DFT results

formula  space group  theory  G [GPa]  modulus of elasticity in tension [GPa]
ZrRu3C  Pm-3m  r²SCAN  167  417
rhombohedral BiSn4PTe4  R3m  r²SCAN  17  43
triclinic NaTaMoO6  P1  r2SCAN+U  48  123
monoclinic scandium(III) sulfide  C2/m  r²SCAN  37  93
Ta2Fe3AlSb  R3m  r²SCAN  123  309
orthorhombic TaVRe  Imma  r²SCAN  93  250
orthorhombic YIn11N12  Pmc21  r2SCAN+rVV10  52  138
rhombohedral Li2Y4Sc2N7  R-3m  r²SCAN  105  257